DFT results

compound, space group, system, method, remark, result
4H-silicon carbide, "P63mc, hexagonal", zinc interstitial defect (Zn_{i}), r2SCAN with HSE06 band edges, a lower state may be missing; such peaks were too low in GaN, emission maximum assuming radiative hole capture by a center of charge 0 1.57 eV
2H-WSe2, P63/mmc, Ir on W's site, r2SCAN+rVV10 with HSE06 band edges, such peaks were too low in GaN, "Eem (radiative e⁻ capture, initial charge +1) 0.74 eV"
B-tantala, -, "bromine-on-oxygen substitution (Br_{O}), occupying 4e with 2 Ta neighbours at an average 1.91 Å", r2SCAN with HSE06 band edges, such peaks were too low in GaN; this method missed its lab check on levels, "Eem (radiative e⁻ capture, initial charge +3) 1.46 eV"
tetragonal HfSiO4 (hafnium silicate), "I41/amd, tetragonal", lanthanum-on-silicon substitution (La_{Si}), r2SCAN with HSE06 band edges + a polaron self-interaction correction, a charge may not be stable; such peaks were too low in GaN; this method missed its lab check on levels, "Eem (radiative e⁻ capture, initial charge 0) 3.30 eV"
ferroelectric LiTaO3, R3c, interstitial B, r2SCAN with HSE06 band edges, a lower state may be missing; such peaks were too low in GaN, emission maximum assuming radiative hole capture by a center of charge -1 3.98 eV
monoclinic Al7BN8, "Cm, monoclinic", "sodium-on-boron substitution (Na_{B}), alloy with an ordered atomic arrangement", r2SCAN with HSE06 band edges + a polaron self-interaction correction, such peaks were too low in GaN, "Eem (radiative e⁻ capture, initial charge -1) 2.67 eV"
molybdenite (molybdenum disulphide), "P63/mmc, hexagonal", bismuth-on-sulfur substitution (Bi_{S}), r2SCAN+rVV10 with HSE06 band edges, such peaks were too low in GaN; this method missed its lab check on levels, "Eem (radiative e⁻ capture, initial charge 0) 1.08 eV"
cristobalite-like GeSe2, I-42d, Gd on Ge's site, r2SCAN+rVV10 with HSE06 band edges + a polaron self-interaction correction, not converged with the cell's size; a charge may not be stable; such peaks were too low in GaN; this method missed its lab check on levels, "Eem (radiative e⁻ capture, initial charge 0) 1.27 eV"
monoclinic YAl3N4, "Cm, monoclinic", "nickel-on-aluminum substitution (Ni_{Al}), ordered compound, not a random alloy, Wyckoff site 2a, 4 × N at d_avg = 1.96 Å", r2SCAN with HSE06 band edges, such peaks were too low in GaN; this method missed its lab check on levels, "Eem (radiative e⁻ capture, initial charge 0) 1.46 eV"
α-silicon nitride, "P31c, trigonal", iron interstitial defect (Fe_{i}), r2SCAN with HSE06 band edges, a lower state may be missing; such peaks were too low in GaN, "Eem (radiative e⁻ capture, initial charge +2) 3.69 eV"
ZrO2, Pca21, "Cl on O's site, on the 4a site with 3 Zr + 1 O neighbours at a mean 2.23 Å", r2SCAN with HSE06 band edges + a polaron self-interaction correction, a charge may not be stable; such peaks were too low in GaN; this method missed its lab check on levels, emission maximum assuming radiative hole capture by a center of charge 0 4.06 eV
sinoite (disilicon dinitride oxide), -, calcium-on-silicon substitution (Ca_{Si}), r2SCAN with HSE06 band edges + a polaron self-interaction correction, such peaks were too low in GaN, "Eem (radiative e⁻ capture, initial charge -1) 2.53 eV"
zincblende zinc selenide, -, germanium-on-selenium substitution (Ge_{Se}), r2SCAN with HSE06 band edges, may be too deep; such peaks were too low in GaN, "Eem (radiative e⁻ capture, initial charge +1) 1.09 eV"
rhombohedral yttrium oxyfluoride, -, carbon-on-oxygen substitution (C_{O}), r2SCAN with HSE06 band edges, a charge may not be stable; such peaks were too low in GaN, "Eem (radiative e⁻ capture, initial charge +2) 2.05 eV"
beta-gallium(III) oxide, -, "lithium-on-gallium substitution (Li_{Ga}), at the 4i position with 4 O nearest neighbours at 1.85 Å on average", r2SCAN with HSE06 band edges + a polaron self-interaction correction, a lower state may be missing; such peaks were too low in GaN, "Eem (radiative e⁻ capture, initial charge -1) 0.83 eV"
cubic C (carbon), "Fd-3m, cubic", copper at a substitutional site (Cu_{C}), r2SCAN with HSE06 band edges, such peaks were too low in GaN; this method missed its lab check on levels, emission maximum assuming radiative hole capture by a center of charge -1 2.69 eV